Simulation summary

Crystal & Symmetry & Case & Method & Remark & Result \\
\hline
trigonal LaRh2O6 & P-31m, trigonal & +2.4% equibiaxial strain in (10-10) & r²SCAN & - & average DOS within approximately ±0.2 eV of the Fermi level 0.281 states/eV per atom; electron spin polarization in an energy window around EF -86.08 %; maximum local spin moment 0.815 μB; energy relative to the unstrained structure 7.954 meV atom⁻¹; average in-plane normal stress (+ tensile, − compressive) 4.212 GPa \\
tetragonal Nb2MoN3 & I4/mmm, tetragonal & - & PBEsol & - & average DOS within approximately ±0.2 eV of the Fermi level 0.554 states/eV per atom \\
monoclinic VSn2S4Se2 & C2/m, monoclinic & lattice fixed to that of TaSn2S4Se2 & HSE06 & - & average DOS within approximately ±0.2 eV of the Fermi level 0.208 states/eV per atom; electron spin polarization in an energy window around EF 79.11 %; maximum local spin moment 1.747 μB \\
cubic CuSn2 & Fm-3m, cubic & lattice fixed to that of IrSn2 & PBEsol+SOC & doubtful & average DOS within approximately ±0.2 eV of the Fermi level 0.468 states/eV per atom; average Fermi velocity 10.68 10⁵ m/s \\